First-principles data

[r²SCAN] Li3PdGa3O8 in R-3m: Ga quadrupolar coupling constant C_Q (absolute value) = 10.0 MHz, frequency of the uppermost Ga NQR line = 5.04 MHz
[r²SCAN] cubic Al2Hf3N in P4132: Al quadrupolar coupling constant C_Q (absolute value) = 5.73 MHz, frequency of the uppermost Al NQR line = 1.72 MHz, N-site V_zz = -0.07 ×10²¹ V/m², EFG asymmetry (N) = 0.00, N quadrupolar coupling constant C_Q (absolute value) = 0.035 MHz, frequency of the uppermost N NQR line = 0.026 MHz